Simulation summary

formula & system & theory & remark & segregation energy from a substitutional site in bulk NiAl (negative if bound) [eV] \\
\hline
S_Ni substitutional defect at the Σ9 (221)[1-10] symmetric tilt GB in NiAl (CsCl type) & substituting for Ni 2.7 Å from the boundary plane, one solute atom per 0.74 nm² & r2SCAN meta-GGA & not checked against measurements & -0.92 \\